First-principles data

Within PBE0-D3(BJ), the gas-phase reaction Mo(NEtMe)6 → Mo(NHMe)(NEtMe)5 + C2H4 (remark: not checked against measurements) is found to have a ΔH_rxn at 298 K of 77.8 kJ mol⁻¹ and a reaction entropy at 298 K and 1 bar of 181 J/(mol K).
the gas-phase reaction GaCl2(NHiPr) → GaHCl2 + HN=CMe2 was studied in ωB97M-V//PBE0-D3(BJ) (remark: not checked against measurements), where its ΔH_rxn at 298 K equals 112.2 kJ mol⁻¹, its ΔG_r at 298 K and 1 bar equals 61 kJ mol⁻¹, its ΔG_r at 500 K and 1 bar equals 24 kJ mol⁻¹ and its ΔG_r at 700 K and 1 bar equals -13 kJ mol⁻¹.
the protonolysis reaction MoCl4(g) + CH3OH(g) → Mo(CH3O)Cl3(g) + HCl(g) was studied in r2SCAN-D4//ωB97X-D3(BJ) (remark: the same calculation in ωB97M-V missed its lab check on transition metals' reaction enthalpies), where its Δ_rH(298 K) equals 13.7 kJ mol⁻¹.
Within CCSD(T)//ωB97X-D3(BJ), the oxidative addition reaction IrH(CO)3 + NH3 → IrH2(NH2)(CO)3 in the gas phase (remark: the same calculation in ωB97M-V missed its lab check on transition metals' reaction enthalpies) is found to have a Δ_rH(298 K) of 15.1 kJ mol⁻¹.
the gas-phase reaction CH3CH2SH + Si(O)(OSiH3)3 → CH2CH2SH + Si(OH)(OSiH3)3 (second reactant: a molecular model of a non-bridging oxygen, which is an Si-O radical; surface modeled: silica) was studied in CCSD(T)//ωB97X-D3(BJ) (remark: not checked against measurements), where its Δ_rH(298 K) equals -95.0 kJ mol⁻¹.
the gas-phase reaction TiF4 + NH3 → TiF3(NH2) + HF was studied in ωB97M(2)//PBE0-D3(BJ) (remark: not checked against measurements), where its ΔH_rxn at 298 K equals 95.0 kJ mol⁻¹.
the gas-phase reaction MoOCl4 + SiH3OH → Mo(OSiH3)(OH)Cl4 (second reactant: a molecular model of a lone silanol, in its smallest model; surface modeled: silica) was studied in CCSD(T)//ωB97X-D3(BJ) (remark: not checked against measurements), where its Δ_rH(298 K) equals 44.8 kJ mol⁻¹.
Within PBE0-D3(BJ)//ωB97X-D3(BJ), the gas-phase reaction HF + Si(CH3)(OSiH3)3 → CH4 + SiF(OSiH3)3 (second reactant: a molecular model of a methyl; surface modeled: a low-k organosilicate) (remark: not checked against measurements) is found to have a Δ_rH(298 K) of -136.7 kJ mol⁻¹.
Within CCSD(T)//PBE0-D3(BJ), the gas-phase reaction CHCNH2 → CHCNH + H is found to have a Δ_rH(298 K) of 361.8 kJ mol⁻¹.
the gas-phase reaction PtCl2(CO)2 → PtCl(CO)2 + Cl was studied in r2SCAN+rVV10//PBE0-D3(BJ) (remark: not checked against measurements), where its Δ_rH(298 K) equals 328.1 kJ mol⁻¹.
the gas-phase reaction SiF3(OEt) → SiHF3 + MeCHO was studied in ωB97M(2)//PBE0-D3(BJ) (remark: not checked against measurements), where its ΔH_rxn at 298 K equals 174.0 kJ mol⁻¹.
Within ωB97M-V//PBE0-D3(BJ), the gas-phase reaction Ni(tmeda)Cl2 → Ni(tmeda)Cl + Cl (tmeda: tetramethylethylenediamine) (remark: not checked against measurements) is found to have a Δ_rH(298 K) of 360.5 kJ mol⁻¹.